Task: estimate the HSE result for F8KLi2Pb in P-1, no. 2.
Answer: computed band gap 4.25 eV